First-principles data

compound, case, method, remark, ¹⁷O quadrupolar coupling constant C_Q [MHz], asymmetry parameter η of the electric field gradient tensor
amorphous InGaZnO4 (cooled at 3 K/ps), "O atom (bonded to 2 In and 1 Ga at 1.85 to 2.21 Å), defect-free, quenched sample 8", DFT-r2SCAN, such values missed their lab check; a learned potential made the glass, 5.71, 0.23